Calculated properties

Within PBEsol on HSE06 geometries, a hafnium-on-aluminum substitution neighboring a germanium-on-aluminum substitution in wurtzite AlN [P6_3mc, no. 186] (charge +1, spin 1/2, about C1 symmetry, nucleus: N with 3 Al at 1.89 to 1.92 Å and 1 Ge at 1.91 Å, 1.91 Å from the atom with the most spin) (remark: this charge is never the stable one) is found to have an isotropic hyperfine parameter A_iso of ¹⁴N of 47.6 MHz, a dipolar hyperfine coupling T of ¹⁴N (A∥ = A_iso + 2T) of 4.36 MHz, a quadrupolar coupling constant CQ for nitrogen-14 of 1.69 MHz and an atomic spin population (Voronoi partitioning) of 0.101 electrons.

Within hybrid DFT (HSE06), a molybdenum-on-gallium substitution in wurtzite GaN (charge +2, spin 1/2, about Cs symmetry, nucleus: N with 1 Mo at 1.91 Å and 3 Ga at 2.01 to 2.05 Å, 1.91 Å from the atom with the most spin, mean of 2 alike) is found to have an isotropic hyperfine parameter A_iso of ¹⁴N of -2.61 MHz, a dipolar hyperfine coupling T of ¹⁴N (A∥ = A_iso + 2T) of 2.16 MHz, a quadrupolar coupling constant CQ for nitrogen-14 of 0.69 MHz, a quadrupole asymmetry parameter of 0.21, an atomic spin population (Voronoi partitioning) of 0.032 electrons and a Ns↑ − Ns↓ in the atom's PAW sphere of -0.001 electrons.

A nitrogen-on-boron antisite defect in BN [F-43m, no. 216] (charge +1, spin 1/2, about C3v symmetry, nucleus: N with 4 B at 1.55 to 1.57 Å, 2.4 Å from the atom with the most spin, mean of 3 alike) was studied in DD-PBE0 on HSE06 geometries, where its isotropic hyperfine parameter A_iso of ¹⁴N equals 6.13 MHz, its dipolar hyperfine coupling T of ¹⁴N (A∥ = A_iso + 2T) equals 1.43 MHz, its quadrupolar coupling constant CQ for nitrogen-14 equals -0.16 MHz and its atomic spin population (Voronoi partitioning) equals 0.022 electrons.